First-principles data

PbSiP2 [I-42d], on the lattice of CdSiP2 by SCAN+rVV10 -> density of states within about 0.2 eV of the Fermi energy 0.246 states/eV per atom
TiZrSb [I4mm] by DFT (PBEsol) -> density of states within about 0.2 eV of the Fermi energy 1.008 states/eV per atom, average Fermi velocity 2.494 10⁵ m/s, Voigt–Reuss–Hill shear modulus 63.14 GPa, Young's modulus (Voigt–Reuss–Hill average) 161.2 GPa, elastic stiffness constant C$_{11}$ 177.7 GPa, elastic stiffness constant C$_{12}$ 101.5 GPa
tetragonal Zr$_2$Sn intermetallic [I4/mcm] by MS0 -> density of states within about 0.2 eV of the Fermi energy 0.441 states/eV per atom
Sn5GeSi3C [Cm], at 1.5 GPa by optB88-vdW -> density of states within about 0.2 eV of the Fermi energy 0.051 states/eV per atom
tetragonal Cu$_2$PS$_4$ [I$\bar{4}$2m] by DFT-LDA -> density of states within about 0.2 eV of the Fermi energy 0.933 states/eV per atom
A15 V3Ga [Pm-3n], +5.4% shear strain between [110] and [001] by DFT (r2SCAN) -> density of states within about 0.2 eV of the Fermi energy 1.540 states/eV per atom, strain energy 1.573 meV atom⁻¹, shear stress 1.175 GPa
tetragonal MnCo$_2$Ga$_3$ intermetallic [P4/mmm], (110) biaxial strain, ε$_∥$ = -3.6%, ε$_⊥$ = 0 by HLE17 -> density of states within about 0.2 eV of the Fermi energy 0.388 states/eV per atom, spin polarisation in the vicinity of the Fermi level -25.97 %, maximum local spin moment 3.296 μB
rhombohedral Al$_2$Ga$_3$N$_4$P [R3m], (10$\bar{1}$0) biaxial strain, ε$_∥$ = +1%, ε$_⊥$ = 0 by DFT (r2SCAN) -> density of states within about 0.2 eV of the Fermi energy 0.061 states/eV per atom, strain energy 2.979 meV atom⁻¹, average of the two in-plane principal stresses (tension taken as positive) 3.825 GPa